First-principles data

Within r2SCAN + spin-orbit coupling, MnP-type ZrTe (r2SCAN-optimized geometry with lattice parameters b < c < a) is found to have a ballistic conductance per area (across the (001) plane) of 0.143 ×10¹⁵ S/m², a ballistic conductance per area (across the (100) plane) of 0.176 ×10¹⁵ S/m², a ballistic conductance per area (across the (010) plane) of 0.199 ×10¹⁵ S/m², a ballistic conductance per area (across the (110) plane) of 0.199 ×10¹⁵ S/m², a ballistic conductance per area (across the (101) plane) of 0.157 ×10¹⁵ S/m² and a ballistic conductance per area (across the (011) plane) of 0.189 ×10¹⁵ S/m².